{"formula": "TeAtI", "sg": "Fmm2", "xc": "r2SCAN+rVV10", "density [g/cc]": 6.32, "N(E_F) [per eV per atom]": 0.121}